Computed values

With r2SCAN on r2SCAN+rVV10 geometries, we obtain for one HF molecule in low-density non-crystalline SiO2 (at the bottleneck in one periodic cell, closest contact 2.25 Å between H of the gas and O of the glass, opening centred 2.9 Å from the nearest atom of the undisturbed structure) (remark: not checked against measurements; the glass is a bond-switching model; a lower path may be missing) an activation energy of permeability (peak of the lowest-barrier path across the glass, gas-phase reference) of -0.14 eV and an overall diffusion barrier along the optimal minimum-energy path (MEP) through the glass, referenced to the lowest-energy site of 0.23 eV.